BiScSe3 in No. 11 by Boltzmann equation in r2SCAN+rVV10 -> Wigner coherence term as a fraction of the total lattice thermal conductivity at 300 K (r2SCAN, Boltzmann transport) 6.86 %, κ_L,max/κ_L,min (r2SCAN+vdW, 300 K) 2.6, smallest principal value of the lattice thermal conductivity tensor at 300 K from r²SCAN with van der Waals interactions 1.09 W/mK, mean relative phonon linewidth at 300 K (dispersion-corrected r2SCAN) 2.6 %, r2SCAN BTE lattice thermal conductivity at 300 K, averaged over x, y and z 1.97 W/mK
MgZn4S5 in Imm2 by Boltzmann equation in r2SCAN+rVV10 -> Wigner coherence term as a fraction of the total lattice thermal conductivity at 300 K (r2SCAN, Boltzmann transport) 1.07 %, max-to-min anisotropy ratio of the phonon thermal conductivity at 300 K from r²SCAN BTE calculations 1.46, lowest directional κ_L at 300 K (r2SCAN, phonon BTE) 14.29 W/mK, ⟨Γ/ω⟩ (phonon BTE, r2SCAN, 300 K) 1.41 %, average lattice thermal conductivity at 300 K (r2SCAN+rVV10) 17.7 W/mK